Computed values

crystal & space group & method & formation energy [eV per atom] & experimental value \\
\hline
CuGdO$_8$W$_2$ & P-1, No. 2 & PBE+U & -2.37 & - \\
Ge5SiN8 & I-4 & MACE-MPA-0+D3(BJ) (machine-learned potential) & -0.31 & - \\
β-quartz O$_2$Si & - & RPBE & -2.65 & O2Si (α quartz, P3121): formation enthalpy = -910 kJ/mol (298 K) \\
Hf$_3$N$_7$Si$_4$ & Immm, No. 71 & DFT (PBE) & -0.47 & - \\